At the AM05 level, Na2MgH4 (I4/mmm) shows a G_VRH of 23.61 GPa, a VRH-averaged elastic modulus E of 56.30 GPa, an elastic modulus C11 of 61.35 GPa, an elastic modulus C12 of 11.50 GPa and an elastic modulus C13 of 17.67 GPa.

At the SevenNet-l3i5 (machine-learned potential) level, MgPb4SeTe4 (I4/mmm) shows a G_VRH of 18.73 GPa, a VRH-averaged elastic modulus E of 47.55 GPa, an elastic modulus C11 of 62.55 GPa, an elastic modulus C12 of 37.51 GPa, an elastic modulus C13 of 5.40 GPa and an elastic modulus C33 of 87.97 GPa.